Calculated properties

At the DFT-r2SCAN level, TiMoN [P4/nmm] shows a Ti 3d orbital occupancy per atom of 2.5, a Ti 3d-band center vs. E<sub>F</sub> (occupied states) of -3.30 eV, a Mo 4d orbital occupancy per atom of 5.1, a Mo 4d-band center vs. E<sub>F</sub> (occupied states) of -2.47 eV, a N 2p orbital occupancy per atom of 4.2 and a N 2p-band center vs. E<sub>F</sub> (occupied states) of -5.31 eV.